{"compound": "Ru(0001) (clean surface)", "system": "reaction Ru(tmm)(CO)3 → Ru(tmm)(CO)2* + CO* (Ru(tmm)(CO)3 = tricarbonyl(trimethylenemethane)ruthenium) at a full inhibitor layer of ethanol (bound by EtOH → C2H5O* + ½ H2; 5.7 per nm²), A = 1.57 nm² per cell", "method": "r²SCAN+rVV10", "remark": "not checked against measurements; the inhibitors move aside, over an unknown barrier; the top may be a constrained point on the way into the layer", "transition-state energy (relative to the separated reactants) [eV]": 1.64, "shift of the transition-state energy by the inhibitor (inhibited less uninhibited surface, each at its best site) [eV]": 5.58}
{"compound": "amorphous SiO2 with 4.1 OH/nm²", "system": "reaction O-H* + Hf(NMe2)4 → O-Hf(NMe2)3* + HNMe2 (Hf(NMe2)4 = tetrakis(dimethylamido)hafnium) at a full inhibitor layer of (3-aminopropyl)triethoxysilane (bound by APTES + H* → SiC7H18NO2* + C2H6O; 1.4 per nm²), less one molecule per cell,, A = 1.45 nm² per cell", "method": "ωB97M-V//r²SCAN+rVV10", "remark": "not checked against measurements; from a constrained structure, not a true saddle; one patch of a glass that a learned potential made; the slab has a lower form", "transition-state energy (relative to the separated reactants) [eV]": -1.17}
{"compound": "amorphous HfO2 with 6.7 OH per nm²", "system": "reaction [C3H7O]* + HfCp(NMe2)3 → NMe2* + [C3H7O]Hf(C5H5)(NMe2)2 (HfCp(NMe2)3 = (cyclopentadienyl)tris(dimethylamido)hafnium) at a full inhibitor layer of isopropanol (bound by iPrOH + OH* → C3H7O* + H2O; 5.0 per nm²), 1.19 nm² cell", "method": "ωB97M-V//r²SCAN+rVV10", "remark": "not checked against measurements; from a constrained structure, not a true saddle; one patch of a glass that a learned potential made", "transition-state energy (relative to the separated reactants) [eV]": 3.84, "activation barrier (from the adsorbed state) [eV]": 4.73}
{"compound": "non-crystalline Si3N4 with 4.3 surface NH2 and 4.3 surface NH per square nanometer", "system": "reaction N-H* + HfCl4 → N-HfCl3* + HCl at a full inhibitor layer of butanoic acid (bound by nPrCOOH + NH2* → C4H7O2* + NH3; 4.3 per nm²), A = 1.16 nm² per cell", "method": "rev-vdW-DF2//r²SCAN+rVV10", "remark": "not checked against measurements; from a constrained structure, not a true saddle; its edge-sharing tetrahedra may be unusually reactive; one patch of a glass that a learned potential made; the slab has a lower form; the true top may be higher", "transition-state energy (relative to the separated reactants) [eV]": 0.50, "activation barrier (from the adsorbed state) [eV]": 1.38, "shift of the transition-state energy by the inhibitor (inhibited less uninhibited surface, each at its best site) [eV]": 1.57}
{"compound": "W(110) (clean surface)", "system": "reaction Hf(MeCp)2Me(OMe) → C14H19HfO* + H* (by C-H scission; Hf(MeCp)2Me(OMe) = methoxo(methyl)bis(methylcyclopentadienyl)hafnium) at a full inhibitor layer of ethanol (bound by EtOH → C2H5O* + ½ H2; 6.7 per nm²), less one molecule per cell,, A = 1.48 nm² per cell", "method": "rev-vdW-DF2//r²SCAN+rVV10", "remark": "not checked against measurements; the reference layer relaxed to a lower form", "transition-state energy (relative to the separated reactants) [eV]": 1.69, "activation barrier (from the adsorbed state) [eV]": 2.27, "shift of the transition-state energy by the inhibitor (inhibited less uninhibited surface, each at its best site) [eV]": 4.09}
{"compound": "amorphous Al2O3", "system": "reaction Al-O + H2 → Al-H + H-O of one molecule with one Al-O bond, at one 1.79 Å bond picked as typical, with the attacked Al bonded to 5 O, and the leaving O to 3 Al at angles of 121° and 129° to the bond", "method": "rev-vdW-DF2 on r²SCAN+rVV10 geometries", "remark": "barely checked against measurements; a learned potential made the glass; probably about 0.2 eV too low, to judge by coupled cluster on molecules; the search is unsure in glasses with a metal; the attacked bond doesn't fully break; a higher saddle may lie on the way", "transition-state energy (relative to the free gas and the empty glass) [eV]": 2.71}
{"compound": "amorphous TiO2 with 4.1 OH/nm²", "system": "reaction O-[C6H11]* + Ru(EtCp)2 → O-Ru(EtCp)* + [C6H11]EtCp (Ru(EtCp)2 = bis(ethylcyclopentadienyl)ruthenium) at a full inhibitor layer of 3-hexyne (bound by hexyne + H* → C6H11*; 2.7 per nm²), less one molecule per cell,, A = 1.46 nm² per cell", "method": "rev-vdW-DF2//r²SCAN+rVV10", "remark": "not checked against measurements; an unconfirmed saddle; one patch of a glass that a learned potential made", "transition-state energy (relative to the separated reactants) [eV]": 1.25, "activation barrier (from the adsorbed state) [eV]": 2.20}
{"compound": "bare TiN(100)", "system": "reaction [C5H4N]* + MoF6 → F* + [C5H4N]MoF5* at a full inhibitor layer of pyridine (bound by pyridine → C5H4N* + ½ H2; 4.5 per nm²), 1.78 nm² cell", "method": "rev-vdW-DF2//r²SCAN+rVV10", "remark": "not checked against measurements; from a constrained structure, not a true saddle; the top may be a constrained point on the way into the layer", "transition-state energy (relative to the separated reactants) [eV]": 0.87}
{"compound": "bare Cu(111)", "system": "reaction [C5H9O2]* + HfCp(NMe2)3 → NMe2* + [C5H9O2]Hf(C5H5)(NMe2)2* (HfCp(NMe2)3 = (cyclopentadienyl)tris(dimethylamido)hafnium) at a full inhibitor layer of pivalic acid (bound by tBuCOOH → C5H9O2* + ½ H2; 3.4 per nm²), less one molecule per cell,, 1.48 nm² cell", "method": "r²SCAN+rVV10", "remark": "not checked against measurements; a lower path may exist", "transition-state energy (relative to the separated reactants) [eV]": 0.33, "activation barrier (from the adsorbed state) [eV]": 1.66}
{"compound": "hydrogenated a-C containing 36 atom % H (C96H54 supercell)", "system": "reaction C=C + HF → C(F)-CH of one molecule with one C=C bond, at one 1.34 Å bond picked for a low transition state, with the attacked C bonded to 3 C, and the double bond's other C to 1 H and 2 C at angles of 116° and 128° to the bond", "method": "PBE0-D3(BJ) on r²SCAN+rVV10 geometries", "remark": "barely checked against measurements; the glass is a bond-switching model; probably about 0.2 eV too low, to judge by coupled cluster on molecules", "transition-state energy (relative to the free gas and the empty glass) [eV]": 0.81, "activation barrier (from the molecule's lowest state beside the bond) [eV]": 1.12}